[r2SCAN on r2SCAN+rVV10 geometries] amorphous SiO2 with 4.1 F per nm², N atom (bonded to C and Mo; one of 2 alike) of intact adsorbed Mo(NtBu)2(NMe2)2, coverage 0.69 per nm² (remark: one small patch, and a learned potential made the glass; the surface is metastable, as it has a lower form): ground-state Bader charge of N = -1.12 e, QTAIM charge of N in the presence of the core hole, including the hole's charge = -1.06 e, number of electrons gained by the adsorbate on core-hole formation from Bader analysis, which overestimates the charge transfer = 0.07
[r2SCAN on r2SCAN+rVV10 geometries] bare AlN(10-10), N atom (bonded to 2 C and Si, and to Al of the surface) of intact adsorbed SiH3(NiPr2), coverage 1.08 per nm² (remark: at best metastable, as a reacted form is lower): ground-state Bader charge of N = -1.56 e, QTAIM charge of N in the presence of the core hole, including the hole's charge = -1.35 e, number of electrons gained by the adsorbate on core-hole formation from Bader analysis, which overestimates the charge transfer = 0.17
[r2SCAN on r2SCAN+rVV10 geometries] (10-10)-oriented β-Si3N4 with surface concentrations of 4.5 × 10¹⁴ NH2/cm² and 4.5 × 10¹⁴ NH/cm², surface N atom (bonded to 2 H and Si, and to Hf of the adsorbate; donating an H bond to N; level with the adsorbate-free surface's top heavy atom; one of 2 alike) beside intact adsorbed Hf(NMe2)4, adsorbed at an areal density of 0.76/nm²: ground-state Bader charge of N = -1.68 e, QTAIM charge of N in the presence of the core hole, including the hole's charge = -1.56 e
[r2SCAN] wurtzite GaN [P63mc], In on Ga's site next to O on N's site, charge +1, atom: N with 3 Ga at 1.93 to 1.94 Å and 1 In at 2.09 Å, 2.1 Å from the defect: ground-state Bader charge of N = -1.59 e, N Bader charge variation ΔQ with respect to the perfect lattice = 0.02 e